{"compound": "free pair of neutral molybdenum and indium atoms", "system": "lowest electronic state found, relative to the separate atoms", "method": "scalar-relativistic r2SCAN", "remark": "not checked against measurements", "interaction energy (2.4 Å apart) [eV]": -0.380, "interaction energy (2.6 Å apart) [eV]": -0.788}
{"compound": "a-In-Ga-O (In:Ga = 3:1) containing an O_i defect", "system": "charge 0, as a peroxide ion, with O bonded to In at 2.12 Å, In at 2.13 Å, In at 2.63 Å, and O bonded to In at 2.16 Å, In at 2.41 Å, In at 2.54 Å", "method": "r2SCAN", "remark": "a learned potential made the glass", "O-O bond length [Å]": 1.479, "highest harmonic wavenumber of the defect's atoms, with the host held [cm-1]": 897, "mean Bader charge of that O [e]": -0.72}
{"compound": "the reaction Cu(CH3NC(CH3)NCH2)* → Cu* + CH3NC(CH3)NCH2* on Al-terminated θ-CuAl2(001)", "method": "rev-vdW-DF2", "remark": "this method puts whole depositions too far uphill; the surface itself rearranges", "reaction energy (each species adsorbed separately) [eV]": -0.30}
{"compound": "Si2H6 adsorbed on TiN(111), with a full layer of O in the places of the next N, and H on one O in three", "system": "coverage 1.08 per nm², intact", "method": "r2SCAN+rVV10", "remark": "an idealized termination; some Bader basins are ill defined", "net Bader charge on the adsorbate [e]": 0.03}
{"compound": "bare Cu(111)", "system": "C atom (in C5O5W; bonded to O and W, and to Cu of the surface; one of 2 alike) of reacted W(CO)6 (split into C5O5W (on Cu) and CO (on Cu)), coverage 1.14 per nm²", "method": "r2SCAN on r2SCAN+rVV10 geometries", "remark": "other products may be lower", "Bader charge of C (ground state) [e]": 0.77, "Bader charge of C (with the core hole, counting its charge) [e]": 0.12, "adsorbate's gain of Bader electrons with the core hole (which overstates the charge transfer)": 0.89}
{"compound": "S out-diffusion at the Al(111) surface", "system": "2.0 S atoms/nm², from its most stable site up to 2.15 Å deep to that on the surface", "method": "r2SCAN+rVV10 on rescaled rev-vdW-DF2 geometries", "remark": "not checked against measurements; a host atom moved far off its site", "overall barrier (without zero-point energy) [eV]": 0.10}
{"compound": "bare α-Al2O3(0001)", "system": "C atom (in C3H9Si; bonded to 3 H and Si; C-Si 1.90 Å) of the adsorbed product of the step SiMe3Cl → SiMe3* + Cl*, coverage 0.73 per nm²", "method": "PBEsol ΔSCF on r2SCAN+rVV10 geometries", "remark": "not checked against measurements; the product may have lower forms", "core-level C 1s binding-energy shift (relative to C bonded to 3 H and Si in gaseous SiMe3Cl) [eV]": -0.65}
{"compound": "amorphous InGaZnO4 with a low mass density of 5.24 g cm⁻³", "system": "O atom (of a hydroxyl; neighbours Zn at 2.12 Å (which has 4 O), In at 2.25 Å (5 O), In at 2.40 Å (6 O); H at 0.970 Å; 0.97 Å from the defect) at interstitial H (charge +1; as a hydroxyl; nearest metals In at 2.8 Å, Zn at 2.9 Å, In at 3.0 Å, Zn at 3.0 Å and In at 3.1 Å)", "method": "r2SCAN ΔSCF", "remark": "a learned potential made the glass; includes a lasting rearrangement of the glass; without the cell's charged background, about 0.2 eV higher per unit of positive charge", "core-level O 1s binding-energy shift (relative to its element's mean in the defect-free film) [eV]": 0.66}